Simulation summary

With r2SCAN+rVV10, we obtain for AgAuCu2Dy4Se6Sr4Te6 (space group #6) a calculated density of 6.79 g cm⁻³ and a signed distance to the hull of all other phases (positive above) of 31 meV atom⁻¹.

Calculations on Te4Tl2Zn3 (space group #72) with r2SCAN+rVV10 yield a calculated density of 6.89 g cm⁻³, a signed distance to the hull of all other phases (positive above) of 63 meV atom⁻¹ and an atomization energy per atom of 2.60 eV/atom.

Calculations on KLaW2O8 (potassium lanthanum tungstate) (space group #82) with r2SCAN yield a calculated density of 6.29 g cm⁻³, a signed distance to the hull of all other phases (positive above) of 16 meV atom⁻¹ and an atomization energy per atom of 6.38 eV/atom.

Calculations on BCl3Mo4S8 (space group #174) with r2SCAN+rVV10 yield a calculated density of 3.73 g cm⁻³, a signed distance to the hull of all other phases (positive above) of 16 meV atom⁻¹ and an atomization energy per atom of 4.70 eV/atom.

Calculations on ZrO(SeO3) (space group P21/m) with r2SCAN+D4 yield a calculated density of 4.52 g cm⁻³ and a signed distance to the hull of all other phases (positive above) of 61 meV atom⁻¹.

With r2SCAN, we obtain for O7SnTi3 (space group #11) a calculated density of 4.71 g cm⁻³, a signed distance to the hull of all other phases (positive above) of 36 meV atom⁻¹ and an atomization energy per atom of 6.32 eV/atom.

With r2SCAN, we obtain for Ge2As2S7 (space group Fdd2) a calculated density of 2.22 g cm⁻³, a signed distance to the hull of all other phases (positive above) of 16 meV atom⁻¹ and an atomization energy per atom of 3.39 eV/atom.

With r2SCAN, we obtain for ThIr3B (space group Pm-3m) a calculated density of 17.20 g cm⁻³, a signed distance to the hull of all other phases (positive above) of 91 meV atom⁻¹, an atomization energy per atom of 7.39 eV/atom and a total DOS at the Fermi energy of 0.06 per eV per atom.

With r2SCAN+rVV10, we obtain for CoIr2S3Se (space group #166) a calculated density of 8.32 g cm⁻³, a signed distance to the hull of all other phases (positive above) of 31 meV atom⁻¹ and an atomization energy per atom of 5.04 eV/atom.

Calculations on Mg2HfN2 (space group P-3m1) with r2SCAN+rVV10 yield a calculated density of 6.35 g cm⁻³, a signed distance to the hull of all other phases (positive above) of 69 meV atom⁻¹, an atomization energy per atom of 5.31 eV/atom and a total DOS at the Fermi energy of 0.16 per eV per atom.

Calculations on B4CoCrV3 (space group #8) with r2SCAN yield a calculated density of 6.35 g cm⁻³, an atomization energy per atom of 5.88 eV/atom and a total DOS at the Fermi energy of 0.488 per eV per atom.

Calculations on LiCaAlF6 (space group P-31c) with r2SCAN yield a calculated density of 3.00 g cm⁻³, a signed distance to the hull of all other phases (positive above) of -19 meV atom⁻¹ and an atomization energy per atom of 5.26 eV/atom. Experimentally, it has a density of 2.99 g/cm³ (trigonal, 300 K).

With r2SCAN+rVV10, we obtain for CdNa4P2 (space group #31) a calculated density of 2.60 g cm⁻³, a signed distance to the hull of all other phases (positive above) of 38 meV atom⁻¹ and an atomization energy per atom of 2.27 eV/atom.

Calculations on CaLiPd2Y (space group #62) with PBEsol yield a calculated density of 5.35 g cm⁻³, a signed distance to the hull of all other phases (positive above) of 64 meV atom⁻¹ and a total DOS at the Fermi energy of 0.43 per eV per atom.

Calculations on θ-alumina (space group #12) with r2SCAN yield a calculated density of 3.62 g cm⁻³ and an atomization energy per atom of 6.43 eV/atom. In the lab, it shows a density of 3.69 g/cm³ (θ). In the lab, Al2O3 (phase not stated) shows a cohesive energy of 730 kcal/mol.

Calculations on AsGaSeSi (space group #160) with r2SCAN+D4 yield a calculated density of 4.39 g cm⁻³ and a signed distance to the hull of all other phases (positive above) of 35 meV atom⁻¹.